Calculated properties

compound, space group, system, theory, remark, CBM effective mass [mₑ], expt.
hexagonal lithium zinc antimonide (LiZnSb), P63mc, [010] axis strained uniaxially by -1.2%, DFT-LDA, -, 0.33, -
rhombohedral ZnIn2HfO6, R-3, -, DFT (PBE), -, 0.29, -
tetragonal MgZn4O5, I-4m2, -, DFT-LDA, -, 0.17, -
B2NP, Cm, +0.75% biaxial strain in the (001) plane, DFT (PBE), -, 0.47, -
monoclinic CdZn5S3Se3, Cm, biaxially strained by -1.5% in the (100) plane, PW91, -, 0.14, -
orthorhombic Zr2O3S, Pmm2, -, DFT (PBE), -, 0.67, -
2H-WSSe, P63mc, +1% biaxial strain in the (0001) plane, optB88-vdW, -, 0.58, -
zinc-blende cadmium sulphide, F-43m, -, LDA+SOC, -, 0.10, CdS (P63mc): electron mass = 0.2 m_e (0 K)
FePb2TaO6, C2/m, -, r2SCAN meta-GGA, doubtful, 1.00, -
tetragonal GaAl2P3, I-4m2, biaxially strained by +1% in the (100) plane, DFT-LDA, doubtful, 0.33, -
SrCaGaNbO6, I-4, -, r2SCAN meta-GGA, doubtful, 1.89, -
Ag2InGaO4, C2/m, -, DFT (PBEsol), -, 0.30, -
rhombohedral CuCNTe, R3m, -, DFT (PBEsol), -, 0.67, -
Ge5SiP6, -, "isolated sheet, +1.2% equibiaxial in-plane strain", DFT (PBE), "doubtful: the k-points may have missed a band edge, or a crossing of bands", 0.28, -
orthorhombic BaSrZr2O6, Imm2, biaxially strained by -2% in the (010) plane, DFT (PBEsol), -, 0.68, -
orthorhombic SnSi3C4, Pmm2, -, PBE+D3(BJ), -, 0.29, -